First-principles data

ordered PtSe1.5Te0.5 (space group P3m1), +2% [1-100] uniaxial strain, lateral dimensions fixed; HISS; DOS near EF (about ±0.2 eV): 0.128 states/eV per atom
Cs3 H2 I1 (space group P-3m1); r²SCAN; lattice constant a: 4.850 Å; lattice parameter c: 11.99 Å; theoretical density: 3.587 g/cm³; average nearest-neighbor distance: 3.370 Å; avg. distance from I to its 6 NNs: 3.788 Å